Simulation summary

[r2SCAN+U] rhombohedral K5Ni2F12 [R-3m, rhombohedral]: volume = 15.7 Å³ per atom
[vdW-DF-cx] tetragonal Ag3PSe4 [I-4, tetragonal]: net magnetic moment = 0.00 μB per atom